First-principles data

Crystal	Space group	Theory	Remark	Result
Sn4SSe2Te	C2/m	DFT-r2SCAN	-	density 5.929 g/cm^3; mean NN distance 2.967 Å; a 14.29 Å; lattice parameter b 4.283 Å; unit cell dimension c 7.347 Å; conventional-cell β 99.27 degrees
Pb2Cs2I3Cl2Br	Amm2	DFT-r2SCAN	-	density 4.696 g/cm^3; mean NN distance 3.152 Å; a 6.405 Å; lattice parameter b 12.11 Å; unit cell dimension c 11.05 Å; average nearest-neighbor distance around Cl (CN = 2) 2.880 Å
BiAlTe2	C2/c	DFT-r2SCAN	-	density 6.490 g/cm^3; mean NN distance 2.826 Å; a 18.68 Å; lattice parameter b 3.925 Å; unit cell dimension c 6.918 Å; conventional-cell β 97.74 degrees
GaIn5Pd2Ir4	I4/mmm	DFT-r2SCAN	-	density 13.63 g/cm^3; mean NN distance 2.769 Å; a 4.318 Å; unit cell dimension c 21.24 Å; average nearest-neighbor distance around Ga (CN = 12) 2.827 Å; average nearest-neighbor distance around In (CN = 12) 2.890 Å
AuBaF5	P-1	DFT-PBEsol	-	density 5.215 g/cm^3; mean NN distance 2.075 Å; lattice parameter b 4.902 Å; unit cell dimension c 6.305 Å; average distance from the Ba site to its 6 nearest neighbors 2.645 Å
LaLu3Se4F4	Imm2	DFT-HSE06	-	density 6.496 g/cm^3; mean NN distance 2.457 Å; a 5.603 Å; lattice parameter b 8.218 Å; unit cell dimension c 11.72 Å; average nearest-neighbor distance around Lu (CN = 3) 2.276 Å
Al2Ga2N3As	Cm	DFT-r2SCAN	-	density 4.826 g/cm^3; mean NN distance 1.998 Å; a 12.38 Å; lattice parameter b 3.347 Å; unit cell dimension c 5.819 Å; conventional-cell β 117.7 degrees
PtMo3	P2/m	DFT-r2SCAN	-	density 12.92 g/cm^3; mean NN distance 2.668 Å; a 2.676 Å; lattice parameter b 4.205 Å; unit cell dimension c 5.575 Å; conventional-cell β 98.40 degrees
Co4LuYb	I-4m2	DFT-PBEsol	doubtful	density 11.40 g/cm^3; mean NN distance 2.607 Å; average nearest-neighbor distance around Yb (CN = 16) 2.926 Å; average nearest-neighbor distance around Lu (CN = 16) 2.926 Å
Mg2NiPd3Al2	I4mm	DFT-r2SCAN	-	density 6.885 g/cm^3; mean NN distance 2.589 Å; a 4.239 Å; unit cell dimension c 12.90 Å; average nearest-neighbor distance around Ni (CN = 13) 2.767 Å; average nearest-neighbor distance around Pd (CN = 13) 2.795 Å
KHSe	R3m	DFT-PBEsol	-	density 2.688 g/cm^3; mean NN distance 1.975 Å; a 5.090 Å; unit cell dimension c 9.837 Å; average distance from the K site to its 3 nearest neighbors 2.944 Å
NiPd2O4	Cmmm	DFT-r2SCAN	-	density 6.871 g/cm^3; mean NN distance 1.948 Å; a 6.760 Å; lattice parameter b 8.202 Å; unit cell dimension c 2.925 Å; average nearest-neighbor distance around Ni (CN = 6) 1.900 Å
In3CuAs2S2	P-4m2	DFT-r2SCAN	-	density 5.220 g/cm^3; mean NN distance 2.497 Å; a 4.169 Å; unit cell dimension c 11.38 Å; average distance from the As site to its 4 nearest neighbors 2.613 Å
B7AlN8	P3m1	DFT-r2SCAN	-	density 3.463 g/cm^3; mean NN distance 1.573 Å; a 2.617 Å; unit cell dimension c 17.35 Å; average distance from the B site to its 4 nearest neighbors 1.591 Å
Au2Y3Ge	P4/mmm	DFT-PBEsol	-	density 9.127 g/cm^3; mean NN distance 3.061 Å; a 3.544 Å; unit cell dimension c 10.62 Å; average distance from the Ge site to its 8 nearest neighbors 3.049 Å
Ir3Ge	I4/mcm	DFT-r2SCAN	-	density 18.80 g/cm^3; mean NN distance 2.523 Å; a 5.291 Å; unit cell dimension c 8.195 Å; average distance from the Ge site to its 8 nearest neighbors 2.564 Å